{"formula": "amorphous form of InGaZnO4", "case": "O atom (bonded to 2 In and 2 Zn at 1.98 to 2.20 Å), defect-free, quenched sample 4", "xc": "HSE06 on r2SCAN geometries", "remark": "such values missed their lab check; a learned potential made the glass", "C_Q(¹⁷O) [MHz]": -2.07}